{"formula": "monoclinic ZnCd2S2Te", "sg": "Cm, No. 8", "xc": "DFT (PBEsol)", "remark": "without LO-TO splitting", "top optical phonon [cm-1]": 303}
{"formula": "rhombohedral francium potassium iodide FrKI2", "sg": "R-3m, No. 166", "xc": "DFT (PBEsol)", "remark": "without LO-TO splitting", "top optical phonon [cm-1]": 103}
{"formula": "cubic HfCrFeAl intermetallic", "sg": "F-43m, No. 216", "xc": "DFT (PBEsol)", "remark": "without LO-TO splitting", "top optical phonon [cm-1]": 321}
{"formula": "In3GaP2Sb2", "sg": "R3m", "xc": "PET-MAD-S 1.6 (machine-learned potential)", "remark": "without LO-TO splitting", "top optical phonon [cm-1]": 343}
{"formula": "rhombohedral V2CS", "sg": "R-3m, No. 166", "xc": "DFT (PBEsol)", "remark": "without LO-TO splitting", "top optical phonon [cm-1]": 712}
{"formula": "RaAg2SnSe4", "sg": "I222", "xc": "DFT (PBEsol)", "remark": "without LO-TO splitting", "top optical phonon [cm-1]": 228}
{"formula": "La3Ru2Cu4", "sg": "C2/m", "xc": "DFT (PBEsol)", "remark": "without LO-TO splitting", "top optical phonon [cm-1]": 230}
{"formula": "rhombohedral CoAuSn4 intermetallic", "sg": "R-3m, No. 166", "xc": "SevenNet-0 (machine-learned potential)", "remark": "without LO-TO splitting", "top optical phonon [cm-1]": 146}
{"formula": "orthorhombic VMnSb2O8", "sg": "Cmmm, No. 65", "xc": "SevenNet-l3i5 (machine-learned potential)", "remark": "without LO-TO splitting", "top optical phonon [cm-1]": 712}
{"formula": "tetragonal Mn3Fe4 intermetallic", "sg": "I4mm, No. 107", "xc": "MEAM (force field)", "remark": "without LO-TO splitting", "top optical phonon [cm-1]": 223}
{"formula": "monoclinic Co3PdNi6 intermetallic", "sg": "P2_1/m, No. 11", "xc": "DFT (r2SCAN)", "remark": "without LO-TO splitting", "top optical phonon [cm-1]": 288}
{"formula": "rhombohedral BaLa2Co intermetallic", "sg": "R3m, No. 160", "xc": "PET-OMat-S (machine-learned potential)", "remark": "without LO-TO splitting", "top optical phonon [cm-1]": 145}
{"formula": "orthorhombic zirconium niobium carbide ZrNb2C2", "sg": "Immm, No. 71", "xc": "PET-OMAD-S (machine-learned potential)", "remark": "without LO-TO splitting", "top optical phonon [cm-1]": 644}
{"formula": "Sc5Cu4Al", "sg": "P4/mmm", "xc": "PET-MAD-S 1.6 (machine-learned potential)", "remark": "without LO-TO splitting", "top optical phonon [cm-1]": 296}
{"formula": "orthorhombic Zn5STe4", "sg": "Imm2, No. 44", "xc": "DFT (PBEsol)", "remark": "without LO-TO splitting", "top optical phonon [cm-1]": 297}
{"formula": "tetragonal scandium hafnium nitride ScHf4N4", "sg": "I4/m, No. 87", "xc": "PET-OMat-S (machine-learned potential)", "remark": "without LO-TO splitting", "top optical phonon [cm-1]": 545}